Within HSE06 on r2SCAN geometries, an O atom (bonded to 2 Ga and 1 Zn; 2.48 Å from the defect) at an O vacancy (charge +2; the missing O was bonded to 3 Ga; nearest metals Ga at 2.0 Å, Ga at 2.1 Å, Ga at 2.2 Å, Zn at 2.7 Å and Zn at 3.1 Å) in a-In–Ga–Zn–O with cation ratio In:Ga:Zn = 1:2:1 (remark: such values missed their lab check; a learned potential made the glass) is found to have a ¹⁷O quadrupolar coupling constant C_Q of 5.09 MHz.
A neutral Mo vacancy defect in Mo<sub>2</sub>C (Pbcn, no. 60) (Mo chemical potential set to that of the pure element) was studied in r2SCAN+rVV10 on rescaled r2SCAN geometries (remark: not checked against measurements), where its energy of formation equals 2.67 eV.